ScVB4 (Immm, #71) by PBEsol => enthalpy of formation -0.86 eV per atom
LaNiIn3 (I-4m2, #119) by SevenNet-l3i5 (machine-learned potential) => enthalpy of formation -0.24 eV per atom
Tl2In3P3S3 (Pm, #6) by PBEsol => enthalpy of formation -0.17 eV per atom
Y3ZrN4 (Cmmm, #65) by rev-vdW-DF2 (remark: doubtful: it includes the strain energy of another functional's geometry) => enthalpy of formation -1.98 eV per atom
Ag2Sb2Se3S3 (Cm, #8) by r2SCAN => enthalpy of formation -0.06 eV per atom
Ti2SSeTe2 (P3m1, #156) by HSE06 (remark: doubtful: it includes the strain energy of another functional's geometry) => enthalpy of formation -1.10 eV per atom
YPt2Cu (P4/mmm, #123) by HSE06 => enthalpy of formation -0.95 eV per atom
LiScNiSi (F-43m, #216) by PET-OMat-S (machine-learned potential) => enthalpy of formation -0.64 eV per atom
TiRhCuAl (F-43m, #216) by revTPSS => enthalpy of formation -0.61 eV per atom
Ta5NbN6 (Imm2) by PBEsol => enthalpy of formation -1.34 eV per atom
ZnAlNO (Pmc21) by r2SCAN+D3(BJ)-ATM => enthalpy of formation -1.71 eV per atom
HgZn3S3Te (P3m1, #156) by r2SCAN => enthalpy of formation -0.63 eV per atom